Computed values

compound & case & functional & remark & longest Cu-C bond length within the adsorbate [Å] & longest O-C bond length within the adsorbate [Å] & Cu-O bond length within the adsorbate [Å] & longest C-F bond length within the adsorbate [Å] \\
\hline
Cu(CF3C(O)CC(CF3)O)(cod) adsorbed on Al/Cu-terminated θ-CuAl2(101) & cod: 1,5-cyclooctadiene & rev-vdW-DF2 & some starts fell apart, so it may be short-lived & 2.35 & 1.47 & 2.21 & 1.38 \\